First-principles data

niobium tantalum tungsten silicide (NbTaW<sub>2</sub>Si<sub>2</sub>) in Fmm2 by MACE-MPA-0 (machine-learned potential) => bulk modulus 265 GPa